At the HSE06 level, C on O's site next to a vacancy of O in alpha-Al2O3 in R-3c (charge +1, spin 1/2, about C1 symmetry, nucleus: O with 4 Al at 1.81 to 2.06 Å, 2.55 Å from the atom with the most spin) shows a net p spin on the atom (in its PAW sphere) of 0.017 electrons. According to HSE06, the Si_Hf-O_i complex in baddeleyite-type hafnium dioxide (charge -1, spin 1/2, about C1 symmetry, nucleus: O with 1 O at 1.98 Å and 3 Hf at 2.14 to 2.16 Å, with the most spin) (remark: this charge is never the stable one) has a net p spin on the atom (in its PAW sphere) of 0.403 electrons.